- gaseous ZnI2⁺, doublet, cation of: zinc diiodide: ωB97X-D3(BJ) shortest Zn-I distance (center to ligand) 2.351 Å, longest Zn-I distance (center to ligand) 2.553 Å, I-Zn-I angle 180 degrees